First-principles data

## 3C-SiC, aluminum interstitial, charge state +3
r2SCAN + T-matrix results
remark: not checked against measurements; the defect's scattering is probably a little low; a charged defect's resonance can depend on the cell's size
lowest resonant phonon-scattering frequency (sharp or broad, from the scattering phase shifts): 10 THz